formula, symmetry, case, functional, result
molybdenum tin carbide (Mo2SnC), "R3m, rhombohedral", -, r²SCAN, density 9.084 g/cm³; mean distance to the nearest neighbour 2.331 Å; lattice constant a 3.165 Å; lattice constant c 20.39 Å; mean distance from the Sn site to its 13 nearest neighbours 3.079 Å
intermetallic SrCd2Pt, "Cmcm, orthorhombic", -, GGA-PBEsol, volume 23.2 Å³ per atom
magnesium copper phosphide (MgCu4P2), "R-3m, rhombohedral", +2% uniaxial strain along [11-20], GGA-PBEsol, volume 13.5 Å³ per atom
orthorhombic SnTi3, -, -1.5% biaxial strain in the (001) plane, PET-MAD-S 1.6 (machine-learned potential), volume 17.6 Å³ per atom
AuH2LiS2, "Pm, monoclinic", -, HSE, theoretical band gap 1.78 eV
MnNaO5P, "P-1, triclinic", +4.5% shear strain between [001] and [010], PBEsol+U, theoretical band gap 0.83 eV
uranium strontium oxide (USrO4), "R-3m, rhombohedral", -, GGA-PBEsol, hole mass (harmonic mean over directions) 1.370 m_e
AuRhGeS4, Imma, -1.5% biaxial strain in the (100) plane, r²SCAN, "energy relative to the unstrained cell 4.904 meV/atom; mean in-plane stress, positive in tension -2.783 GPa"
Ba2BiO9ScZr2, "Cmmm, orthorhombic", -, GGA-PBEsol, volume 14.2 Å³ per atom
S2Se2SnTi, "Cm, monoclinic", -1.6% uniaxial strain along [010], r2SCAN+D3(BJ), lattice constant a 13.69 Å; lattice constant b 3.528 Å; lattice constant c 6.443 Å; density 4.707 g/cm³; mean distance to the nearest neighbour 2.505 Å; shortest distance from Sn to its first shell of neighbours 2.556 Å
intermetallic MgZrPd2, "P63/mmc, hexagonal", -, GGA-PBEsol, formation energy -0.65 eV per atom
Ca2Co3Ge2P2Pd, "C2, monoclinic", -, r²SCAN, density of states within about 0.2 eV of the Fermi level 0.422 states/eV per atom; spin polarisation near the Fermi level 16.71 %; largest spin moment on one atom 1.044 μB